Computed values

baddeleyite-type hafnium oxide, substitutional Zr on the Hf site (ZrHf), uncharged | DFT (PBEsol) | separation between zirconium and its 4th closest neighboring oxygen atom 2.15 angstrom | bond-stretching force constant k between Zr and its 4th closest O atom 3.9 eV/Å² | separation between zirconium and its 5th closest neighboring oxygen atom 2.17 angstrom | bond-stretching force constant k between Zr and its 5th closest O atom 3.4 eV/Å² | separation between zirconium and its 6th closest neighboring oxygen atom 2.23 angstrom | bond-stretching force constant k between Zr and its 6th closest O atom 2.0 eV/Å²